Simulation summary

According to r2SCAN+rVV10, the reaction HfCpCl3 → Hf(C5H5)Cl2* + Cl* (HfCpCl3 = trichloro(cyclopentadienyl)hafnium) at a full inhibitor layer of acetic acid (bound by AcOH → C2H3O2* + ½ H2; 7.4 per nm²) on pristine W(110) (1.48 nm² cell) (remark: not checked against measurements; the inhibitors move aside, over an unknown barrier) has a transition-state energy (relative to the separated reactants) of 1.90 eV, an activation barrier (from the adsorbed state) of 2.49 eV and a reaction energy (from the separated reactants to the adsorbed products) of 1.09 eV.
According to r2SCAN+rVV10, the reaction P=O + H2O → P(OH)-OH of one molecule with one P=O bond in BPSG (Si₂₈B₆P₄O₇₅ model, Si:B:P = 14:3:2) (at one 1.45 Å bond picked as typical, with the attacked P bonded to O at 1.45, O at 1.57, O at 1.57 and O at 1.58 Å, and the double bond's O to P at 1.45 Å, the 2nd of 2 such) (remark: barely checked against measurements; the glass is a bond-switching model; probably about 0.2 eV too low, to judge by coupled cluster on molecules) has a transition-state energy (relative to the free gas and the empty glass) of 0.88 eV and an activation barrier (from the molecule's lowest state beside the bond) of 1.69 eV.
According to HSE06-D3(BJ)//r2SCAN+rVV10, the reaction O-H* + Ru(acac)3 → O-Ru(acac)2* + Hacac (Ru(acac)3 = tris(acetylacetonato)ruthenium) at a full inhibitor layer of (dimethylamino)trimethylsilane (bound by SiMe3(NMe2) + H* → SiC3H9* + C2H7N; 0.7 per nm²) on methylated amorphous SiO2 (a model of SiOCH), with 2.8 Si-CH3 and 1.4 OH per nm² (1.45 nm² cell) (remark: not checked against measurements; an unconfirmed saddle; one patch of a glass that a learned potential made; the slab may have a lower form) has a transition-state energy (relative to the separated reactants) of 0.61 eV.
According to rev-vdW-DF2//r2SCAN+rVV10, the reaction [C5H7O2]* + Mo(NtBu)2(NMe2)2 → NMe2* + [C5H7O2]Mo(NtBu)2(NMe2)* (Mo(NtBu)2(NMe2)2 = bis(tert-butylimido)bis(dimethylamido)molybdenum) at a full inhibitor layer of acetylacetone (enol) (bound by Hacac → C5H7O2* + ½ H2; 3.3 per nm²), less one molecule per cell, on pristine Mo(110) (1.54 nm² cell) (remark: not checked against measurements; from a constrained structure, not a true saddle) has a transition-state energy (relative to the separated reactants) of 1.44 eV and an activation barrier (from the adsorbed state) of 2.22 eV.
At the r2SCAN+rVV10 level, the reaction Ru(tmm)(CO)3 → Ru(tmm)(CO)2* + CO* (Ru(tmm)(CO)3 = tricarbonyl(trimethylenemethane)ruthenium) at a full inhibitor layer of acetylacetone (enol) (bound by Hacac → C5H7O2* + ½ H2; 2.7 per nm²), less one molecule per cell, on pristine Cu(111) (1.48 nm² cell) (remark: not checked against measurements; an unconfirmed saddle; the inhibitors move aside, over an unknown barrier) shows a transition-state energy (relative to the separated reactants) of -0.61 eV, an activation barrier (from the adsorbed state) of 0.47 eV and a shift of the transition-state energy by the inhibitor (inhibited less uninhibited surface, each at its best site) of 0.15 eV.
According to PBE0-D3(BJ) on r2SCAN+rVV10 geometries, the reaction Si-O + HF → Si-F + H-O of one molecule with one Si-O bond in organosilicate glass (SiCOH) with CH2 as a quarter of its bridges (modelled as Si32C16O48H32) (at one 1.62 Å bond picked as typical, with the attacked Si bonded to 4 O, and the leaving O to 2 Si at an angle of 144° to the bond) (remark: barely checked against measurements; the glass is a bond-switching model; probably about 0.2 eV too low, to judge by coupled cluster on molecules) has a transition-state energy (relative to the free gas and the empty glass) of 1.08 eV and an activation barrier (from the molecule's lowest state beside the bond) of 1.54 eV.
At the r2SCAN+rVV10 level, the reaction Hf(NMe2)4 → Hf(NMe2)3* + NMe2* (Hf(NMe2)4 = tetrakis(dimethylamido)hafnium) at a full inhibitor layer of ethanol (bound by EtOH → C2H5O* + ½ H2; 5.7 per nm²), less one molecule per cell, on pristine Ru(0001) (1.57 nm² cell) (remark: not checked against measurements; an unconfirmed saddle; the inhibitors move aside, over an unknown barrier) shows a transition-state energy (relative to the separated reactants) of 0.51 eV, an activation barrier (from the adsorbed state) of 1.08 eV and a shift of the transition-state energy by the inhibitor (inhibited less uninhibited surface, each at its best site) of 3.70 eV.
At the r2SCAN+rVV10 level, the reaction [C4H11N]* + MoCl5 → [C4H11N]·MoCl5 at a full inhibitor layer of butylamine (bound by BuNH2 → C4H11N*; 1.7 per nm²) on non-crystalline Si₃N₄ with 4.3 surface NH₂ and 4.3 surface NH per square nanometer (1.16 nm² cell) (remark: not checked against measurements; an unconfirmed saddle; its edge-sharing tetrahedra may be unusually reactive; one patch of a glass that a learned potential made; the slab has a lower form) shows a transition-state energy (relative to the separated reactants) of -0.97 eV and an activation barrier (from the adsorbed state) of 1.49 eV.